DFT results

According to r2SCAN, B9C14K4N5 (No. 146) has a net spin moment of 0.00 μ_B/atom. According to HSE06, F5RbSi (No. 19) has a theoretical electronic band gap of 9.84 eV.